DFT results

gaseous CoCp(NMe3)⁺, quartet, cation of: (cyclopentadienyl)(trimethylamine)cobalt | PBE0-D3(BJ)//ωB97X-D3(BJ) (remark: the doublet is spin-contaminated, so the true gap may differ much) | relative electronic energy of the doublet state (quartet = 0) 0.53 eV